Computed values

NH₂(ads) on Ru(10-15) precovered with cyclopentadienyl (Cp) groups at 1.8 per nm², A = 1.69 nm² by r2SCAN+rVV10//rev-vdW-DF2 (remark: the same calculation in rev-vdW-DF2 missed its lab check on clean surfaces; the clean surface's cell may differ in width) => coverage-induced change in adsorption energy from the clean surface (positive if weaker) 0.17 eV